crystal & space group & method & volume [Å³/atom] \\
\hline
SrAl$_2$Te$_4$ & I422 & r2SCANh & 34 \\